rev-vdW-DF2 run on Zn(C2H5)(acac)/Ru(0001), acac: acetylacetonate finished: minimum bond length from adsorbed-species zinc to surface ruthenium = 2.61 Å, minimum bond length from adsorbed-species hydrogen to surface ruthenium = 1.91 Å, minimum bond length from adsorbed-species oxygen to surface ruthenium = 2.14 Å, minimum bond length from adsorbed-species carbon to surface ruthenium = 2.20 Å, Zn–C bond length in the adsorbate = 1.98 Å, length of the longest C-C bond within the adsorbed species = 1.52 Å